{"compound": "Mg2SeTe", "space_group": "I-42d, no. 122", "method": "PBEsol+D3(BJ)", "theoretical band gap [eV]": 2.1}